Simulation summary

At the B3LYP-D4/C-PCM level, the third intermediate in breaking the Si-N bond of the silicon nitride model cluster Si(NH₂)(OH)₂-NHSiH₃ with water, assisted by NH₃, in water (3 further explicit waters, etchant at 1 mol/L, associative path; at this point: adduct) shows a Si–N distance to the leaving group of 1.968 Å.
According to B3LYP-D4/C-PCM, the third transition state in the aqueous cleavage of the Si-N bond of SiF2-NH in the ring SiF2NH(SiH2NH) (a cluster model of silicon nitride) by HF (3 further explicit waters, etchant at 1 mol/L, associative path; at this point: Si-N breaks) has a Si–N distance to the leaving group of 2.512 Å and a magnitude of the imaginary vibrational frequency of 169 cm^-1.
At the B3LYP-D4/C-PCM level, the first transition state in the aqueous cleavage of the Si-N bond of Si(NHSiH3)2(OH)-NHSiH3 (a cluster model of silicon nitride) by water (helped by acetic acid) (3 further explicit waters, etchant at 1 mol/L, associative path; at this point: Si-O forms and H transfer) shows a Si–N distance to the leaving group of 1.909 Å, a magnitude of the imaginary vibrational frequency of 90 cm^-1, a Si-O distance (forming bond) of 2.261 Å and an angle between the incoming and leaving groups at the reaction center of 178 deg.
According to B3LYP-D4/C-PCM, the intermediate in the aqueous cleavage of the Si-N bond of SiCl(OH)2-NHSiH3 (a cluster model of nitride with leftover Cl) by HF2⁻ (3 further explicit waters, etchant at 1 mol/L, associative path; at this point: adduct) has a Si–N distance to the leaving group of 1.923 Å, a new Si–F bond length of 1.635 Å and an angle of the new bond relative to the bond to the leaving group of 89 deg.